First-principles data

According to transition-state theory on r2SCAN+rVV10, the reaction Mo(NMe2)4 → Mo(NMe2)3* + NMe2* (Mo(NMe2)4 = tetrakis(dimethylamido)molybdenum) on amorphous HfO2 with 6.7 OH per nm² (1.19 nm² cell, gas at 10 Pa) (remark: this method missed its lab check on sticking probabilities; a lower path may exist; a spin crossing wasn't calculated; a structure isn't fully relaxed; crowded by its periodic images; one patch of a glass that a learned potential made; other bonds change too; the path was followed in a higher electronic state; the product can fall back, so it assumes a further step that takes 1 s; with estimated vibrations) has a log10 of the net rate per site in s⁻¹, ignoring competing reactions (150 °C) of -16.0, a log10 of the net rate per site in s⁻¹, ignoring competing reactions (250 °C) of -16.6, a log10 of the net rate per site in s⁻¹, ignoring competing reactions (350 °C) of -17.0 and a log10 of the net rate per site in s⁻¹, ignoring competing reactions (450 °C) of -17.3. According to r2SCAN+rVV10, the reaction Hf(NMe2)4 → C8H23HfN4* + H* (by C-H scission; Hf(NMe2)4 = tetrakis(dimethylamido)hafnium) at a full inhibitor layer of (dimethylamino)trimethylsilane (bound by SiMe3(NMe2) → SiC5H14N* + ½ H2; 2.2 per nm²), less one molecule per cell, on clean ruthenium (10-10) surface (0.92 nm² cell) (remark: not checked against measurements; crowded by its periodic images; its electronic state is in doubt; r2SCAN+rVV10's magnetism here may be an artefact) has an activation barrier (from the adsorbed state) of 0.44 eV. At the r2SCAN+rVV10 level, the reaction [C4H9S]* + Hf(MeCp)2Me(OMe) → Me* + [C4H9S]Hf(MeCp)2(OMe) (Hf(MeCp)2Me(OMe) = methoxo(methyl)bis(methylcyclopentadienyl)hafnium) at a full inhibitor layer of butanethiol (bound by BuSH → C4H9S* + ½ H2; 6.1 per nm²), less one molecule per cell, on clean tungsten (110) surface (1.48 nm² cell) (remark: not checked against measurements; from a constrained structure, not a true saddle; the reference layer relaxed to a lower form) shows a transition-state energy (relative to the separated reactants) of 4.42 eV and an activation barrier (from the adsorbed state) of 5.14 eV. According to r2SCAN+rVV10, the reaction AlHMe2 → AlC2H6* + H* (AlHMe2 = hydridodimethylaluminium) at a full inhibitor layer of (dimethylamino)trimethylsilane (bound by SiMe3(NMe2) + H* → SiC3H9* + C2H7N; 2.8 per nm²), less one molecule per cell, on amorphous SiO2 surface bearing 4.1 OH groups per nm² (1.45 nm² cell) (remark: not checked against measurements; one patch of a glass that a learned potential made; the slab has a lower form) has a transition-state energy (relative to the separated reactants) of -0.20 eV, an activation barrier (from the adsorbed state) of 0.78 eV, a shift of the transition-state energy by the inhibitor (inhibited less uninhibited surface, each at its best site) of -0.02 eV and a reaction energy (from the separated reactants to the adsorbed products) of -1.38 eV. At the transition-state theory on optB88-vdW//r2SCAN+rVV10 level, dicarbonyl(cyclopentadienyl)(ethyl)ruthenium adsorbed on a full inhibitor layer of butanethiol (bound by BuSH → C4H9S* + ½ H2; 6.1 per nm²), less one molecule per cell, on clean copper (111) surface (1.48 nm² cell) (remark: not checked against measurements; with estimated vibrations) shows a log10 of the rate constant of molecular desorption in s⁻¹ (150 °C) of 10.6, a log10 of the rate constant of molecular desorption in s⁻¹ (250 °C) of 12.0 and a log10 of the rate constant of molecular desorption in s⁻¹ (350 °C) of 12.9. According to transition-state theory on r2SCAN+rVV10, (cyclopentadienyl)indium adsorbed on a full inhibitor layer of aniline (bound by aniline → C6H6N* + ½ H2; 4.5 per nm²), less one molecule per cell, on bare TiN(100) (1.78 nm² cell, gas at 10 Pa) (remark: not checked against measurements; its electronic state is in doubt; with estimated vibrations) has a log10 of the equilibrium fractional coverage by the intact molecule, ignoring reactions (250 °C) of -7.9.